Calculated properties

zinc-blende SiGe in F-43m, +1% uniaxial strain along [001] | r²SCAN | volume: 21.4 Å3/atom